| crystal | space group | case | theory | magnetic moment [μB/atom] | lab value |
|---|---|---|---|---|---|
| L10 PdNi | - | - | DFT-PBE | 0.55 | - |
| tetragonal Ti3Ta2Co4Cu | P4mm, tetragonal | - | RPBE | 0.41 | - |
| IrCoCuAl | F-43m | - | DFT-PBEsol | 0.26 | - |
| rhombohedral Sr3FeNiO6 | R-3c, rhombohedral | - | DFT-r2SCAN | 0.36 | - |
| Ni | Fm-3m | - | PBE+rVV10L | 0.61 | saturation moment per atom 0.616 μB (fcc, ground state, T = 0) |
| tetragonal TiTaO4 | P-42_1m, tetragonal | -2.25% biaxial strain parallel to (001) | SCAN | 0.17 | - |
| orthorhombic Co2PtPd2Ni3 | Pmm2, orthorhombic | [001], [100] shear strain component = +4.5% | DFT-PBEsol | 0.87 | - |
| monoclinic InCrBr3 | P2_1/c, monoclinic | -1% biaxial strain parallel to (001) | r2SCAN+rVV10 | 0.80 | - |